## C$_2$H$_4$ on clean W(110), non-dissociative adsorption, θ = 0.88 nm⁻²
rev-vdW-DF2 results
shortest bond from adsorbate C to surface W: 2.18 Å